Task: estimate the optB88-vdW//rev-vdW-DF2 result for the reaction Ru(C6H6)(tmm)* → Ru(tmm)* + C6H6* on Ru(0001) (tmm: trimethylenemethane) (remark: the same calculation in rev-vdW-DF2 missed its lab check; the path may rise further; only an estimate, as no saddle converged).
Answer: activation energy from the adsorbed reactant 1.16 eV and TS energy vs. gas-phase reactant -0.48 eV

Task: estimate the RPBE//rev-vdW-DF2 result for scission of SiHCl3* into SiHCl2* and Cl* on the (100) face of the δ phase of Ni2Si terminated by Ni (axes b < a < c) (remark: it probably has a faster way to split).
Answer: activation energy from the adsorbed reactant 0.30 eV and TS energy vs. gas-phase reactant -0.32 eV

Q: What does rev-vdW-DF2 give for the elementary step Co(CH2CHCH2)(CO)3* + * → Co(CH2CHCH2)(CO)2* + CO* on Si-terminated CoSi2(111) (remark: this method missed its lab check; an adsorbed state has a lower form, perhaps behind a barrier)?
A: The activation energy from the adsorbed reactant is 0.27 eV.

Q: What does optB88-vdW//rev-vdW-DF2 give for the elementary step CH3C(C)CH* → CH3CCH* + C* on CoAl(110) with mixed Al/Co termination (remark: the same calculation in rev-vdW-DF2 missed its lab check)?
A: The activation energy from the adsorbed reactant is 0.73 eV.

Task: estimate the rev-vdW-DF2 result for CH2NH2 dissociation into CH2 and NH2 on the Si-terminated (011) surface of PtSi (lattice axes b < a < c) (remark: this method missed its lab check).
Answer: activation energy from the adsorbed reactant 0.75 eV

Task: estimate the optB88-vdW//rev-vdW-DF2 result for the reaction Si2Cl6* → 2 SiCl3* on Si-terminated NiSi2(111) (remark: the same calculation in rev-vdW-DF2 missed its lab check; a lower path, on which other bonds change too, may exist; only an estimate, as no saddle converged).
Answer: activation energy from the adsorbed reactant 1.04 eV and TS energy vs. gas-phase reactant 0.39 eV

Task: estimate the optB88-vdW//rev-vdW-DF2 result for the loss of one H atom from adsorbed CH2NH2 to the Al/Sc-terminated Al3Sc(111) surface, leaving CHNH2* and H* (remark: the same calculation in rev-vdW-DF2 missed its lab check).
Answer: activation energy from the adsorbed reactant 1.15 eV

Q: What does r2SCAN+rVV10//rev-vdW-DF2 give for the dissociation of BHN(C(CH3)(NCH(CH3)2))(CH(CH3)2)* into iPr-amd* and BH* on the Cu(111) surface (iPr-amd: N,N'-diisopropylacetamidinate) (remark: the same calculation in rev-vdW-DF2 missed its lab check)?
A: The activation energy from the adsorbed reactant is 1.32 eV.